Calculated properties

crystal; system; method; remark; quadrupole coupling C_Q of ¹¹⁵In [MHz]
underdense amorphous InGaZnO4 of density 4.75 g/cm³; In atom (bonded to 5 O at 2.04 to 2.36 Å), undefected host, quenched structure no. 1; r²SCAN with semicore states; "such values missed their lab check, which had only other elements; a learned potential made the glass"; 278